Calculated properties

Compound & System & Theory & Remark & E(q = 0, Req of q = -1) − E(q = 0, Req of q = 0) [eV] & Mean number of phonons emitted (Huang–Rhys factor) on relaxing in charge state 0 from the charge -1 geometry & Effective vibrational quantum ħΩ at charge 0 along the generalized coordinate Q between charge states 0 and -1 [meV] & E(q = -1, Req of q = 0) − E(q = -1, Req of q = -1) [eV] & Mean number of phonons emitted (Huang–Rhys factor) on relaxing in charge state -1 from the charge 0 geometry & Effective vibrational quantum ħΩ at charge -1 along the generalized coordinate Q between charge states 0 and -1 [meV] \\
\hline
4H-silicon carbide & Y_Si, on the quasi-cubic site of Si, net spin 1 μB at charge 0 and 0 μB at charge -1 & r2SCAN & such values missed their lab check & 0.26 & 6.4 & 31 & 0.40 & 9.9 & 34 \\